Computed values

At the r2SCAN ΔSCF on r2SCAN+rVV10 geometries level, an O atom (bonded to C, and to Hf of the surface; O-C 1.16 Å, O-surface Hf 2.50 Å) of intact adsorbed Co(CO)3(NO) on surface-hydroxylated m-HfO2(-111) (2.3 OH_t and 2.3 OH_br per nm²) (surface coverage 0.76 nm⁻²) (remark: not checked against measurements; a bond of the surface opens) shows an O 1s core-electron binding energy shift (ΔCEBE) relative to O bound to C in an isolated Co(CO)3(NO) molecule of -1.66 eV, a ΔBE_initial(O 1s) vs. O bonded to C in Co(CO)3(NO)(g) of -0.24 eV and a final-state contribution to the O 1s core-level shift relative to O bonded to C in gas-phase Co(CO)3(NO) of -1.42 eV.